Simulation summary

compound, symmetry, method, result
VBa5N5, C2/m, HSE06 hybrid DFT, computed minimum direct energy gap 0.46 eV
Ni15O16, R-3m, r²SCAN+U, computed minimum direct energy gap 0.38 eV
Ti2FeCsO6, C2/c, HSE06 hybrid DFT, computed minimum direct energy gap 4.06 eV
OsNaBr5, C2/c, HSE06 hybrid DFT, computed minimum direct energy gap 1.26 eV
C11H12CoN2O4, P-1, HSE06 hybrid DFT, computed minimum direct energy gap 4.53 eV
RhMgCsF6, Imma, HSE06 hybrid DFT, computed minimum direct energy gap 3.69 eV; computed band gap with SOC 3.60 eV
Sr2CuO5C, I-42m, HSE06 hybrid DFT, computed minimum direct energy gap 3.54 eV
K2Co3(SO4)3(OH)2·2H2O, Cmc21, HSE06 hybrid DFT, computed minimum direct energy gap 4.86 eV
Ga4MnMgSe8, C2, HSE06 hybrid DFT, computed minimum direct energy gap 2.83 eV
PdTl2I2Cl4, C2/m, HSE06 hybrid DFT, computed minimum direct energy gap 1.18 eV; computed band gap with SOC 1.09 eV; computed lowest direct bandgap including spin-orbit interaction 1.15 eV
C4H5CuN2S3, P21/c, r²SCAN+rVV10, computed minimum direct energy gap 1.92 eV
PdCuAg2Cl6, P1, HSE06 hybrid DFT, computed minimum direct energy gap 1.82 eV
RbAuH2, I4/mcm, HSE06 hybrid DFT, computed minimum direct energy gap 3.34 eV; computed band gap with SOC 2.07 eV; computed lowest direct bandgap including spin-orbit interaction 3.12 eV
ReAg3Cl2F6, C2/m, HSE06 hybrid DFT, computed minimum direct energy gap 1.48 eV
SnPbRb2Cl6, P21/c, r²SCAN+rVV10, computed minimum direct energy gap 2.23 eV; computed band gap with SOC 1.56 eV
MnRbGeBr5, C2/c, HSE06 hybrid DFT, computed minimum direct energy gap 3.33 eV
Na7O2I3, I4/mmm, HSE06 hybrid DFT, computed minimum direct energy gap 3.56 eV; computed band gap with SOC 3.50 eV; computed lowest direct bandgap including spin-orbit interaction 3.50 eV
In2PbO5, Cmcm, HSE06 hybrid DFT, computed minimum direct energy gap 1.74 eV; computed band gap with SOC 1.58 eV; computed lowest direct bandgap including spin-orbit interaction 1.75 eV
ZnInON, Pmc21, HSE06 hybrid DFT, computed minimum direct energy gap 1.34 eV; computed band gap with SOC 1.34 eV
C30H28B2N2O4, P-1, r²SCAN+rVV10, computed minimum direct energy gap 2.60 eV
rhodochrosite (manganese carbonate), R-3c, GW (G0W0@r²SCAN), computed minimum direct energy gap 6.44 eV; computed band gap with SOC 6.34 eV; Z_VBM 0.76; quasi-particle pole strength at the conduction band bottom 0.78
VGaInF6, P312, HSE06 hybrid DFT, computed minimum direct energy gap 3.22 eV
SnGa2FeO6, P1, r²SCAN+U, computed minimum direct energy gap 0.80 eV; computed band gap with SOC 0.67 eV
Ca(HF2)F, Cmce, r2SCAN meta-GGA, computed minimum direct energy gap 8.48 eV
Na3Mn2CrS6, C2/m, HSE06 hybrid DFT, computed minimum direct energy gap 1.08 eV
ordered BaTe0.25S0.75, Cmmm, HSE06 hybrid DFT, computed minimum direct energy gap 2.56 eV; computed band gap with SOC 2.40 eV; computed lowest direct bandgap including spin-orbit interaction 2.40 eV
cesium trifluoride, R-3m, r2SCAN meta-GGA, computed minimum direct energy gap 2.79 eV
BaRbSb, P63/mmc, HSE06 hybrid DFT, computed minimum direct energy gap 1.14 eV; computed band gap with SOC 0.83 eV; computed lowest direct bandgap including spin-orbit interaction 1.10 eV
ordered Ag2Te0.75Se0.25, P1, HSE06 hybrid DFT, computed minimum direct energy gap 0.72 eV; computed band gap with SOC 0.54 eV; computed lowest direct bandgap including spin-orbit interaction 0.66 eV
Ga2HgCsI8, P-3, HSE06 hybrid DFT, computed minimum direct energy gap 0.72 eV; computed band gap with SOC 0.51 eV
PaLa2NaSe6, R3, r²SCAN+rVV10, computed minimum direct energy gap 2.02 eV; computed band gap with SOC 1.82 eV
Ba2GeTe2Se2, P21/m, GW (G0W0@r²SCAN), computed minimum direct energy gap 2.08 eV; Z_VBM 0.77; quasi-particle pole strength at the conduction band bottom 0.79; computed band gap with SOC 1.96 eV; computed lowest direct bandgap including spin-orbit interaction 1.96 eV